{"compound": "MgCo5", "space_group": "P-62m", "method": "HSE", "density of states within about 0.2 eV of the Fermi level [states/eV per atom]": 0.364, "spin polarisation near the Fermi level [%]": -42.01, "largest spin moment on one atom [μB]": 2.060}
{"compound": "η-AuSn4", "space_group": "Ccce", "system": "+0.8% biaxial strain parallel to (010)", "method": "GGA-PBEsol", "density of states within about 0.2 eV of the Fermi level [states/eV per atom]": 0.452, "energy relative to the unstrained cell [meV/atom]": 0.577, "mean in-plane stress, positive in tension [GPa]": 0.548}
{"compound": "Sc4C3", "space_group": "I-43d", "method": "HSE", "calculated smallest direct gap [eV]": 1.018}
{"compound": "Hf2Sn", "space_group": "Cmmm", "system": "-1% biaxial strain parallel to (100)", "method": "r²SCAN", "density of states within about 0.2 eV of the Fermi level [states/eV per atom]": 0.597, "energy relative to the unstrained cell [meV/atom]": 1.862, "mean in-plane stress, positive in tension [GPa]": -1.382}
{"compound": "Hg3Zn2Te5", "space_group": "I-4m2", "system": "uniaxially strained by +2.4% along [001]", "method": "Stillinger-Weber (force field)", "remark": "without LO-TO splitting", "highest zone-center phonon [cm-1]": 258}
{"compound": "NH4At", "space_group": "Imm2", "system": "+1% biaxial strain parallel to (001)", "method": "r²SCAN", "remark": "doubtful: two programs disagree under PBEsol", "lowest optical phonon at the zone centre (negative if imaginary) [cm⁻¹]": -111.7}
{"compound": "Zn4S3Se", "space_group": "R3m", "method": "HSE", "calculated smallest direct gap [eV]": 2.727}
{"compound": "CsNS3", "space_group": "R3m", "method": "HSE", "remark": "without LO-TO splitting", "highest zone-center phonon [cm-1]": 854}
{"compound": "Cr2Se3", "space_group": "R-3c", "method": "PET-OMat-S (machine-learned potential)", "formation energy [eV/atom]": -0.51, "observed": "Cr2Se3 (γ): formation enthalpy -246.7 kJ/mol (298.15 K, from Gibbs energy at 453 K and calorimetric entropies, electrochemical cell)"}
{"compound": "Ti4PdPt3Ge4", "space_group": "P-43m", "method": "PET-MAD-S 1.6 (machine-learned potential)", "lowest optical phonon at the zone centre (negative if imaginary) [cm⁻¹]": 102.7}
{"compound": "Cd3HgTe4", "space_group": "R3m", "system": "uniaxially strained by +2.25% along [1-100]", "method": "PBEsol+D3(BJ)", "volume [Å³/atom]": 33.5}
{"compound": "In4AlP4As", "space_group": "Imm2", "system": "-1.5% biaxial strain parallel to (010)", "method": "HSE", "remark": "without LO-TO splitting", "highest zone-center phonon [cm-1]": 412}